Simulation summary

CaPt3Ga2 in P6/mmm
functional: HSE12+SOC
V/N: 17.7 Å3/atom

AlGa₆BN₄As₄ in P1
functional: r2SCAN meta-GGA
E_f: -0.27 eV/atom

Al₂YbSi₂ in P-3m1, neutral vacant Al site (Va_Al), 30-atom cell, from the pure elements
functional: mBEEF
remark: doubtful: it includes the strain energy of another functional's geometry
defect formation enthalpy ΔHf: 3.10 eV

InNb₂Hf₂ in I4/mmm, Ag substituting for In (Ag_In), 1 in 5
functional: vdW-DF2
DOS near EF (about ±0.4 eV): 0.927 states/eV per atom

NaGaAs in C2/m
functional: HSE06 hybrid DFT
E_f: -0.47 eV/atom

IrGeSe in P2₁
functional: PET-OMAD-S (machine-learned potential)
V/N: 17.7 Å3/atom

Au₅Ta in P4/mmm
functional: DFT (PBEsol)
remark: without LO-TO splitting
highest optical phonon frequency at Γ: 172 1/cm

Hf3Ti4N7 in I4mm, C substituting for N (site 1 of 7), 14.3% C
functional: r2SCAN meta-GGA
a-axis lattice constant: 3.107 angstrom
length of lattice vector c: 30.82 angstrom
average distance from the dopant site to its 6 nearest neighbors: 2.140 angstrom
change in average atomic volume: 0.938 %